Computed values

α-cristobalite SiO₂(101) terminated by 4.9 non-geminal single silanol groups per nm², reaction O-Mn(C5H5)* + H2 → O-MnH* + CpH (co-reactant's ligand exchange; following O-H* + MnCp2 → O-Mn(C5H5)* + CpH; the grafted Mn is bonded to one O and one OH of the surface), surface cell area 1.63 nm²
functional: transition-state theory on r2SCAN+rVV10
remark: this method missed its lab check on barriers; a lower path may exist; a second program differs on some of this step's energies; the products lie above the transition state; the reference surface isn't in its lowest form; the reference surface relaxed to a lower form
log10 of the rate of crossing the barrier in s⁻¹ (from the gas at 1 Torr, per free site, 100 °C): -10.1
log10 of the rate of crossing the barrier in s⁻¹ (from the gas at 1 Torr, per free site, 200 °C): -7.2
log10 of the rate of crossing the barrier in s⁻¹ (from the gas at 1 Torr, per free site, 300 °C): -5.3
log10 of the rate of crossing the barrier in s⁻¹ (from the gas at 1 Torr, per free site, 400 °C): -4.0